First-principles data

crystal, space group, system, functional, result
Sb₅Se₈, F4̄3m, -, BEEF-vdW, DOS within ~0.4 eV of EF 0.240 states/eV per atom
BaSrAg₈Zn₂ intermetallic, P6̄m2, -, DFT (PBEsol), DOS within ~0.4 eV of EF 0.399 states/eV per atom; shear modulus (VRH average) 25.41 GPa; isotropic Young's modulus in the Voigt–Reuss–Hill (VRH) scheme 68.24 GPa; elastic stiffness c11 101.0 GPa; elastic stiffness c12 47.28 GPa; elastic stiffness c13 59.57 GPa
NbRuIr₂ intermetallic, P4/mmm, "cobalt dopant on an iridium site, substituted fraction x = 1/16", DFT (PBEsol), DOS within ~0.4 eV of EF 0.709 states/eV per atom
211 MAX phase AlCNb₂, -, "platinum dopant on a niobium site, substituted fraction x = 1/16", DFT (PBEsol), DOS within ~0.4 eV of EF 0.388 states/eV per atom